rev-vdW-DF2 predicts that Ir(acac)3 adsorbed on Ir(111) precovered with 3.7 NH per nm² (1.61 nm² cell, acac: acetylacetonate) (remark: the layer has a lower arrangement that the search missed; the search may have missed a lower arrangement of the layer) has a shortest bond from adsorbate C to surface Ir of 2.17 Å, a shortest bond from adsorbate O to surface Ir of 2.13 Å and a longest C-O bond length within the adsorbate of 1.44 Å.